DFT results

## zinc-blende SiGe, defect pair of H in an interstitial position and a Si-site vacancy, an ordered alloy, charge -1, spin 1, about C3v symmetry, nucleus: Ge with 4 Si at 2.40 to 2.42 Å, 4.09 Å from the atom with the most spin, mean of 6 alike
hybrid DFT (HSE06) results
remark: the isotropic part lacks core polarization
isotropic hyperfine coupling A_iso of the ⁷³Ge nucleus: -4.79 MHz
anisotropic ⁷³Ge hyperfine coupling constant b (A∥ = a + 2b): -0.95 MHz

## the reaction RhF6* + BH2* → RhF5* + BH2F* on Rh(111)
rev-vdW-DF2 results
remark: this method puts whole depositions too far uphill
surface reaction energy ΔE, each adsorbate in its own cell: -0.56 eV

## clean (110) facet of Mo, reaction Mo(NtBu)2(NMe2)2 → Mo(NtBu)(NMe2)2* + NtBu* (Mo(NtBu)2(NMe2)2 = bis(tert-butylimido)bis(dimethylamido)molybdenum) at a full inhibitor layer of acetylacetone (enol) (bound by Hacac → C5H7O2* + ½ H2; 3.3 per nm²), less one molecule per cell,, slab cell with a surface area of 1.54 nm²
optB88-vdW//r2SCAN+rVV10 results
remark: not checked against measurements; from a constrained structure, not a true saddle; its electronic state is in doubt
apparent barrier (transition state vs. separated reactants): 3.75 eV
barrier height measured from the adsorbed state: 4.89 eV
change in transition-state energy due to the inhibitor (inhibited − uninhibited, most favorable site on each): 7.97 eV

## gas-phase ion-pair formation e⁻ + TaEtCl4 → TaEtCl3⁺ (rearranged) + Cl⁻ + e⁻
r2SCAN-D4//ωB97X-D3(BJ) results
remark: not checked against measurements
reaction threshold energy from thermochemistry at 0 K: 6.95 eV

## freestanding ZrO2 membrane with (110) faces and 4 cation layers, derived from the tetragonal P42/nmc polymorph, each surface loses 2 O per 26 Å² cell and gains 2 F per O lost, hkl referred to a 3.6 × 3.6 × 5.2 Å cell
LDA on r2SCAN+rVV10 geometries results
remark: not checked against measurements; the film left that phase as it relaxed, and what it became depends on the search; the bare film was held to its symmetry
formation energy of the F-substituted slab from the clean slab and HF with loss of H2O, per O replaced by 2 F (negative if favourable): -3.239 eV

## regular Al-O bond near the interface of Al2O3 on Ga-terminated GaAs(001), 1.2 Å into the amorphous Al2O3 from interface 1, the upper cation-terminated (001) face of GaAs against Al2O3, total charge 0, reaction: Al-O + HF → Al-F + H-O
HISS + transition-state theory with a kT/h prefactor results
remark: one path at one site in one model; the bonds that change differ from those named; may include a change elsewhere in the stack; not checked against measurements
log10 kr (s⁻¹, ZPE-corrected, T = 125 °C): -9.0
log10 kr (s⁻¹, ZPE-corrected, T = 400 °C): 0.2

## wz-AlN with a cation-site Y concentration of 33.3%, (0001) layer biaxially strained by -2%, one Al32Y16N48 quasirandom cell, no configurational averaging
r2SCAN+rVV10 results
remark: not checked against measurements
vL along c at constant D: 8.22 km/s

## F on O's site in amorphous Ga-Zn oxide (Ga:Zn = 1:2), at an O site originally bonded to Zn at 1.96 Å, Zn at 1.97 Å, Zn at 1.99 Å, Zn at 2.00 Å, Fermi level at the conduction band minimum, against ½F2 and ½O2
DFT (r2SCAN) results
remark: a learned potential made the glass; not checked against measurements; one site in one model
E^f (q = +1): -0.70 eV
E^f (q = -1): 0.57 eV

## amorphous InGaZnO_x (In/Ga/Zn molar ratio 2/2/1), Ga atom (neighbours O at 1.80, 1.81, 1.93 and 1.99 Å; nearest metal Zn at 2.96 Å; 2.63 Å from the defect) at interstitial H (charge +1; as a hydroxyl; nearest metals In at 2.6 Å, Ga at 2.6 Å, In at 2.7 Å, Ga at 2.7 Å and Ga at 3.0 Å)
HSE06 on r2SCAN geometries results
remark: such values missed their lab check; a learned potential made the glass
gallium-71 quadrupolar coupling C_Q: -41.3 MHz
ηQ: 0.30

## monoclinic HfO2 [No. 14], Ag substitutional on Hf, global-minimum configuration found for each charge state
DFT (r2SCAN) results
remark: not checked against measurements
charge-state -1 relaxation volume, Fermi level pinned to the valence band edge: 3.3 Å³
relaxation volume of the defect with charge -1, electron chemical potential at the CBM: 2.5 Å³
strain derivative of the defect formation energy, dE_f/dε, for biaxial tension in the (001) plane, q = -1, EF at the VBM: -139 meV/%
first derivative of the defect formation energy with respect to tensile strain, [100] uniaxial stress, q = -1, Fermi level pinned at the top of the valence band: -25 meV/%

## bare Si(100) in the p(2×2) buckled-dimer reconstruction, C atom (in C4H13N2Si; bonded to 3 H and N; C-N 1.49 Å; one of 3 alike) of reacted SiH(NMe2)3 (split into C4H13N2Si (on Si) and C2H6N (on Si)), adsorbate coverage of 0.85 per nm²
r2SCAN on r2SCAN+rVV10 geometries results
remark: other products may be lower
Bader charge on C in the ground state: 0.23 e
Bader atomic charge q(C) in the core-hole final state, hole charge counted: -0.78 e
adsorbate's uptake of Bader electrons in response to core ionisation (overstates the charge transfer): 0.31
CLS_max − CLS_min for C 1s over like atoms (initial state): 0.31 eV

## process SO2H2(g) + e⁻ → HSO2⁺(g, rearranged) + H(g) + 2e⁻
B2GP-PLYP-D3(BJ)//ωB97X-D3(BJ) results
remark: not checked against measurements
reaction threshold energy from thermochemistry at 0 K: 10.80 eV